Simulation summary

We ran PBEsol on the MnCo(1 1 0) surface in Pm-3m (7.9 Å slab) and found that its surface formation energy is 2.77 J m-2.
We ran PBEsol on the ordered Sn0.5Ge0.5(1 1 0) surface in F-43m (8.6 Å thick hydrogen-passivated film) and found that its distance between the slab's top and bottom atomic planes, not counting H is 6.400 Å and its minimum interatomic distance excluding H atoms is 2.622 Å.
We ran r2SCAN on a neutral N vacancy in SrN2 in I4/mmm (24-atom cell) and found that its average outward relaxation of the first-neighbor shell around the defect is -0.507 Å and its maximum host-atom displacement is 0.507 Å.
When ScGaZnO4 in R3m is calculated with r2SCAN, the formation enthalpy is -2.59 eV atom⁻¹.
We ran PW91 on the ordered Ga0.4Al0.6Sb(1 0 0) surface in C2 (9.7 Å slab) (remark: doubtful: it includes the strain energy of another functional's geometry) and found that its surface formation energy is 0.79 J m-2.
When a freestanding sheet of VSnS3Se in P2_1/m (1L) is calculated with revPBE, the near-Fermi-level density of states (DOS, window half-width ≈ 0.2 eV) is 0.481 states/eV per atom, the spin polarization ratio near the Fermi energy is 58.84 % and the maximum atom-resolved spin moment is 0.941 μ_B.
We ran PBE on HfTaSi2 in R-3m and found that its near-Fermi-level density of states (DOS, window half-width ≈ 0.2 eV) is 0.531 states/eV per atom and its Fermi velocity averaged over the Fermi surface is 4.762 10⁵ m/s.
We ran PBE on the Al3Sb2As(11-20) surface in P3m1 (6.4 Å slab) and found that its surface formation energy is 0.57 J m-2.
When the (11-20) surface of TaPbS2 in P63/mmc (6.8 Å film) is calculated with PBE (remark: doubtful), the near-Fermi-level density of states (DOS, window half-width ≈ 0.2 eV) is 0.318 states/eV per atom.
We ran PBEsol on a niobium atom occupying a molybdenum lattice site in a sheet of MoSe2 (with 14.3% niobium) (remark: doubtful: the moment doesn't fit the electron count, so bands are partly filled on this k-mesh) and found that its total magnetization of the cell is 0.555 μ_B and its maximum atom-resolved spin moment is 0.068 μ_B.
We ran LAK on an indium atom occupying a magnesium lattice site (8-fold site) in ordered LiMg0.75Cd0.25 in R-3m (substitution level 1/12) (remark: doubtful: it includes the strain energy of another functional's geometry) and found that its substitution energy E_sub is -0.82 eV.
When a neutral tin antisite on the hafnium site in HfSnO4 in Cmmm (relative to the pure elements, supercell of 24 atoms) is calculated with MACE-MPA-0 (machine-learned potential), the formation energy is 5.70 eV.